DFT-PBEsol gives Cd substituting for Hf in AlB2-type HfB2 (space group P6/mmm) (1 in 8) a D(E) averaged from about 0.4 eV below to about 0.4 eV above EF of 0.128 states/eV per atom.

DFT-HSE06 gives a neutral zirconium vacancy (20-fold site) in monoclinic ZrCuAl2 (space group No. 12) (36 atoms/cell) a D(E) averaged from about 0.4 eV below to about 0.4 eV above EF of 0.255 states/eV per atom.

SCAN gives a mercury substitutional on gallium in cubic Li8Rh4AlGa3 (space group No. 215) (1 of 6 replaced) a D(E) averaged from about 0.4 eV below to about 0.4 eV above EF of 0.311 states/eV per atom.

MS-PBEl predicts that tetragonal Fe5Al3B2 (space group No. 127) has a D(E) averaged from about 0.4 eV below to about 0.4 eV above EF of 0.550 states/eV per atom, a spin polarisation in the vicinity of the Fermi level of -50.52 % and a highest spin magnetic moment among all atomic sites of 1.383 μB.

When MnCo2Si (Fm-3m) is measured, the ordered moment is 3.6 μB (L21, for Mn). DFT-PBEsol predicts that full-Heusler MnCo2Si has a D(E) averaged from about 0.4 eV below to about 0.4 eV above EF of 0.383 states/eV per atom, a spin polarisation in the vicinity of the Fermi level of 61.60 % and a highest spin magnetic moment among all atomic sites of 2.934 μB.

DFT-HSE06 predicts that Mg2IrAl3 (space group P63/mmc) has a D(E) averaged from about 0.4 eV below to about 0.4 eV above EF of 0.324 states/eV per atom.

DFT-r2SCAN predicts that theta-TaN has a D(E) averaged from about 0.4 eV below to about 0.4 eV above EF of 0.040 states/eV per atom.

DFT-r2SCAN gives a titanium substitutional on scandium (12-fold site) in monoclinic Sc5Pd4Si6 (space group No. 12) (1 of 10 replaced) a D(E) averaged from about 0.4 eV below to about 0.4 eV above EF of 0.308 states/eV per atom.

DFT (LDA) gives a neutral carbon vacancy (next to 4 Nb and 2 Ta) in orthorhombic ordered Ta0.5Nb1.5C (space group No. 31) (24 atoms/cell) a D(E) averaged from about 0.4 eV below to about 0.4 eV above EF of 0.564 states/eV per atom.

HSE12s gives a bismuth substitutional on selenium in famatinite-type Cu3AsSe4 (1 of 16 replaced) a D(E) averaged from about 0.4 eV below to about 0.4 eV above EF of 0.190 states/eV per atom.

r2SCAN+D3(BJ) gives trigonal Pt3TeS2Se3 (space group No. 156) (remark: doubtful) a D(E) averaged from about 0.4 eV below to about 0.4 eV above EF of 0.212 states/eV per atom.

DFT-HSE06 predicts that a neutral Cu-on-P antisite (4-fold site) in La3Cu4P4O2 (space group I4/mmm) (26-atom cell) has a D(E) averaged from about 0.4 eV below to about 0.4 eV above EF of 0.113 states/eV per atom.

N12 predicts that monoclinic WOBr2I2 (space group No. 12) has a D(E) averaged from about 0.4 eV below to about 0.4 eV above EF of 0.288 states/eV per atom.

vdW-DF predicts that monoclinic LaY2Cu2Al7 (space group No. 12) has a D(E) averaged from about 0.4 eV below to about 0.4 eV above EF of 0.407 states/eV per atom.

DFT (LDA) gives a silver substitutional on zinc (site 1 of 3) in monoclinic Ca2Zn3Al (space group No. 8) (dopant: Ag, 16.7%) a D(E) averaged from about 0.4 eV below to about 0.4 eV above EF of 0.513 states/eV per atom.

DFT (LDA) predicts that SrYPb6 (space group Fm-3m) has a D(E) averaged from about 0.4 eV below to about 0.4 eV above EF of 0.479 states/eV per atom.

DFT-PBEsol predicts that Sb substituting for Ge (site 3 of 4) in Ge4C (space group R-3m) (1 in 24) has a D(E) averaged from about 0.4 eV below to about 0.4 eV above EF of 0.167 states/eV per atom.

MS-PBEl gives Hf3Zr3TiN7 (space group I4mm) a D(E) averaged from about 0.4 eV below to about 0.4 eV above EF of 0.335 states/eV per atom.

MS-PBEl gives a neutral germanium interstitial in tetragonal Sr2Au4ZnGe3 (space group No. 115) (30 atoms/cell) a D(E) averaged from about 0.4 eV below to about 0.4 eV above EF of 0.354 states/eV per atom.

DFT-HSE06 predicts that Al substituting for Ge in Sc4Rh7Ge6 (space group Im-3m) (1 in 12) has a D(E) averaged from about 0.4 eV below to about 0.4 eV above EF of 0.338 states/eV per atom.

r2SCAN+rVV10 predicts that a neutral barium vacancy in cubic Ba2HfFeO6 (space group No. 225) (30 atoms/cell) has a D(E) averaged from about 0.4 eV below to about 0.4 eV above EF of 0.148 states/eV per atom, a spin polarisation in the vicinity of the Fermi level of 68.68 %, a total spin magnetic moment of the cell of 10 μB and a highest spin magnetic moment among all atomic sites of 3.163 μB.

rVV10 predicts that TiCr2Te5S (space group Cm) has a D(E) averaged from about 0.4 eV below to about 0.4 eV above EF of 0.504 states/eV per atom, a spin polarisation in the vicinity of the Fermi level of 34.34 %, a highest spin magnetic moment among all atomic sites of 2.734 μB and an E_mix (ref. TiCr2Te6 and TiCr2S6, both C2/m) of -0.231 meV atom⁻¹.

N12 predicts that a neutral gallium-on-silver antisite in hexagonal CaAg3Ga2 (space group No. 191) (36 atoms/cell) has a D(E) averaged from about 0.4 eV below to about 0.4 eV above EF of 0.402 states/eV per atom.

DFT-r2SCAN gives an iron substitutional on cobalt in trigonal Co2AlSi2 (space group No. 164) (1 of 18 replaced) a D(E) averaged from about 0.4 eV below to about 0.4 eV above EF of 0.366 states/eV per atom.

MS0 predicts that tetragonal ZrHfSi2Bi2 (space group No. 99) has a D(E) averaged from about 0.4 eV below to about 0.4 eV above EF of 0.381 states/eV per atom.

DFT (LDA) predicts that Ta4MoRuC2N4 (space group Cm) has a D(E) averaged from about 0.4 eV below to about 0.4 eV above EF of 0.432 states/eV per atom.

WC gives tetragonal BaYB12 (space group No. 123) a D(E) averaged from about 0.4 eV below to about 0.4 eV above EF of 0.070 states/eV per atom.

rVV10 gives a niobium substitutional on molybdenum (site 1 of 2) in trigonal Mo2V2S3Te5 (space group No. 156) (1 of 6 replaced) a D(E) averaged from about 0.4 eV below to about 0.4 eV above EF of 0.469 states/eV per atom, a spin polarisation in the vicinity of the Fermi level of -10.15 %, a total spin magnetic moment of the cell of 5.212 μB and a highest spin magnetic moment among all atomic sites of 0.937 μB.

r2SCAN+SOC predicts that HfZrCTe (space group P63mc) has a D(E) averaged from about 0.4 eV below to about 0.4 eV above EF of 0.248 states/eV per atom.

r2SCAN+SOC gives a neutral Pd-on-Ge antisite in BaPd2Ge (space group P63/mmc) (32-atom cell) a D(E) averaged from about 0.4 eV below to about 0.4 eV above EF of 0.505 states/eV per atom.

DFT-r2SCAN predicts that a neutral vanadium vacancy (5-fold site) in monoclinic VNbO4 (space group No. 8) (36 atoms/cell) has a D(E) averaged from about 0.4 eV below to about 0.4 eV above EF of 0.102 states/eV per atom, a spin polarisation in the vicinity of the Fermi level of 78.93 %, a total spin magnetic moment of the cell of 7 μB and a highest spin magnetic moment among all atomic sites of 1.512 μB.

DFT (LDA) gives a neutral silicon vacancy in trigonal La2Ag2SiSn (space group No. 156) (24 atoms/cell) (remark: doubtful: the cells may differ in a second way, such as a distortion that only some of them made, so their differences needn't come from the stated change) a D(E) averaged from about 0.4 eV below to about 0.4 eV above EF of 0.538 states/eV per atom.